Simulation summary

With PBEsol, we obtain for cubic TaAg [Pm-3m, No. 221] an enthalpy of mixing ΔH_mix with respect to pure Im-3m tantalum and Im-3m silver of 559.9 meV per atom.
With r²SCAN, we obtain for tetragonal TaAg3 [P4/mmm, No. 123] (remark: doubtful: the cell and its end members may not have kept one structure) an enthalpy of mixing ΔH_mix with respect to pure Im-3m tantalum and Im-3m silver of 388.7 meV per atom.